DFT results

compound	symmetry	method	result
C16H14N4O6	P2_1/c, no. 14	r2SCAN+rVV10	nearest neighbours (H–N) 1.02 Å; nearest neighbours (C–H) 1.08 Å; nearest neighbours (C–O) 1.24 Å; nearest neighbours (C–C) 1.38 Å
C11b WSi2	-	DFT (r2SCAN)	nearest neighbours (Si–Si) 2.58 Å; nearest neighbours (W–Si) 2.61 Å
Ti2AlN	R-3m, no. 166	DFT (r2SCAN)	nearest neighbours (Ti–N) 2.08 Å; nearest neighbours (Ti–Al) 2.85 Å
Ag3O4	P21/c	DFT (r2SCAN)	nearest neighbours (Ag–O) 2.03 Å
HgInAsSe	R3m, no. 160	r2SCAN+rVV10	nearest neighbours (Hg–As) 2.57 Å; nearest neighbours (In–As) 2.62 Å; nearest neighbours (In–Se) 2.62 Å
α-GaPO4	P3_121, no. 152	DFT (r2SCAN)	nearest neighbours (P–O) 1.53 Å; nearest neighbours (Ga–O) 1.82 Å
15R-ZnS	R3m	DFT (r2SCAN)	nearest neighbours (Zn–S) 2.33 Å
CaCu2O4	I4_1/a, no. 88	DFT (r2SCAN)	nearest neighbours (Cu–O) 1.83 Å; nearest neighbours (Ca–O) 2.42 Å
C10H14Cd2Cl4CuN4O8	P-1, no. 2	r2SCAN+rVV10	nearest neighbours (O–H) 0.97 Å; nearest neighbours (C–H) 1.08 Å; nearest neighbours (C–O) 1.23 Å; nearest neighbours (C–N) 1.33 Å; nearest neighbours (Cu–N) 1.96 Å; nearest neighbours (H–Cl) 2.19 Å
Bi2(SO4)3	C2/c, no. 15	DFT (r2SCAN)	nearest neighbours (S–O) 1.46 Å; nearest neighbours (Bi–O) 2.29 Å
ZrTeSeS	P21/m	r2SCAN+rVV10	nearest neighbours (Te–Se) 2.57 Å; nearest neighbours (Zr–S) 2.60 Å
ordered InAs0.5P0.5	I-42d, no. 122	r2SCAN+rVV10	nearest neighbours (In–P) 2.55 Å; nearest neighbours (In–As) 2.63 Å
Ag4HgSi2S7	Cc, no. 9	DFT (r2SCAN)	nearest neighbours (Si–S) 2.09 Å; nearest neighbours (Ag–S) 2.48 Å; nearest neighbours (Hg–S) 2.49 Å
Bi2NiMnO6	C2/c, no. 15	r2SCAN+U	nearest neighbours (Mn–O) 1.90 Å; nearest neighbours (Ni–O) 2.06 Å; nearest neighbours (Bi–O) 2.24 Å
FePtBr6	C2/c, no. 15	r2SCAN+U+rVV10	nearest neighbours (Pt–Br) 2.48 Å; nearest neighbours (Fe–Br) 2.61 Å
P2Se	P2_1/m, no. 11	r2SCAN+rVV10	nearest neighbours (P–P) 2.25 Å; nearest neighbours (P–Se) 2.32 Å
K4Er3ScO8	R-3m, no. 166	DFT (r2SCAN)	nearest neighbours (Sc–O) 2.19 Å; nearest neighbours (Er–O) 2.25 Å; nearest neighbours (K–O) 2.74 Å
pyrochlore Y2Mn2O7	-	r2SCAN+U	nearest neighbours (Mn–O) 1.92 Å; nearest neighbours (Y–O) 2.15 Å
1T-HfS2	-	r2SCAN+rVV10	nearest neighbours (Hf–S) 2.54 Å
Sr2MgMoO6	I4/m, no. 87	DFT (r2SCAN)	nearest neighbours (Mo–O) 1.91 Å; nearest neighbours (Mg–O) 2.06 Å; nearest neighbours (Sr–O) 2.61 Å
Ti3Se4	C2/m, no. 12	DFT (r2SCAN)	nearest neighbours (Ti–Se) 2.53 Å
NaUBr4	C2/m, no. 12	r2SCAN+rVV10	nearest neighbours (U–Br) 2.86 Å; nearest neighbours (Na–Br) 2.95 Å
Y2Hf2N3	C2/m, no. 12	DFT (r2SCAN)	nearest neighbours (Hf–N) 2.18 Å; nearest neighbours (Y–N) 2.42 Å
Mn7C3	Pnma, no. 62	DFT (r2SCAN)	nearest neighbours (Mn–C) 1.99 Å
Bi4O7	P-1, no. 2	DFT (r2SCAN)	nearest neighbours (Bi–O) 2.06 Å
Cs2PbI3Br	I4mm, no. 107	r2SCAN+rVV10	nearest neighbours (Pb–Br) 2.94 Å; nearest neighbours (Pb–I) 3.12 Å; nearest neighbours (Cs–Br) 3.54 Å; nearest neighbours (Cs–I) 3.69 Å
BaSi4O9	P-6c2	DFT (r2SCAN)	nearest neighbours (Si–O) 1.60 Å; nearest neighbours (Ba–O) 2.77 Å
SrSi7P10	P1, no. 1	DFT (r2SCAN)	nearest neighbours (Si–P) 2.19 Å; nearest neighbours (Sr–P) 3.36 Å
VBi	Pmma, no. 51	r2SCAN+rVV10	nearest neighbours (V–V) 2.63 Å; nearest neighbours (V–Bi) 2.71 Å
C6H5Ag2BrO5S	P2_1/c, no. 14	r2SCAN+rVV10	nearest neighbours (H–O) 0.98 Å; nearest neighbours (H–C) 1.08 Å; nearest neighbours (C–O) 1.32 Å; nearest neighbours (C–C) 1.38 Å; nearest neighbours (O–S) 1.46 Å; nearest neighbours (C–Br) 1.90 Å
AgScP2Se6	P-31c	r2SCAN+rVV10	nearest neighbours (P–Se) 2.19 Å; nearest neighbours (Sc–Se) 2.72 Å; nearest neighbours (Ag–Se) 2.89 Å
Sr2AlSbO6	Fm-3m	DFT (r2SCAN)	nearest neighbours (Al–O) 1.91 Å; nearest neighbours (Sb–O) 1.97 Å; nearest neighbours (Sr–O) 2.75 Å